- SnGe₃ (P3m1): DFT (LDA) (remark: without LO-TO splitting) maximum zone-center phonon frequency (no LO-TO splitting) 281 1/cm